At the GGA-PBEsol level, B1 cadmium(II) oxide (under biaxial strain of +2.4% in the (001) plane) shows a lowest zone-center optical phonon frequency (negative if imaginary) of 191.1 1/cm.
According to r²SCAN, scheelite LuNbO4 (I41/a) (+1% biaxial strain in the (001) plane, other dimensions held) (remark: without LO-TO splitting) has an ω_max(Γ) of 790 1/cm.
According to HSE, In2PSb (P3m1) (remark: doubtful: it includes the strain energy of another functional's geometry) has an enthalpy of formation of -0.21 eV per atom.
At the HSE level, orthorhombic In3Nb (Fmmm) shows an atomic volume of 20.6 Å³/atom.
According to TM, rhombohedral AsGa2Al2N5 (R3m) has an average DOS within approximately ±0.2 eV of the Fermi level of 0.475 states/eV per atom.
At the GFN1-xTB (tight binding) level, Sn3Ge2Si3 (P3m1) (at 1.5 GPa) (remark: without LO-TO splitting) shows an ω_max(Γ) of 378 1/cm.
At the Hartree-Fock level, tetragonal vanadium pentafluoride (P4/n) (external pressure of 6 GPa) shows a calculated energy gap of 15.31 eV.
At the GGA-PBEsol level, tetragonal Cu2CaSiP (I4mm) shows a bulk resistivity at room temperature of 10.6 uOhm cm.
At the GGA-PBEsol level, monoclinic SnPb5Te6 (C2/m) (under biaxial strain of +2.25% in the (100) plane) shows an energy relative to the unstrained structure of 6.321 meV atom⁻¹ and an average of the two in-plane principal stresses (tension taken as positive) of 1.334 GPa.
According to rVV10, trigonal Al2Cd2Se5 (P-3m1) has an atomic volume of 25.5 Å³/atom.
According to GGA-PBEsol, monoclinic AuRbCsSb (P21/m) has a transverse sound velocity v_t of the polycrystalline aggregate of 1.039 km s⁻¹ and a Debye characteristic temperature from elastic data of 102.8 K.
At the r²SCAN level, tetragonal AlGa2BP4 (I-42m) shows a unit-cell edge length a of 5.255 Å, a unit-cell parameter c of 10.35 Å, a density of 3.500 g/cm3, a ⟨d_NN⟩ of 2.146 Å and an average distance from Ga to its 4 nearest neighbors of 2.340 Å.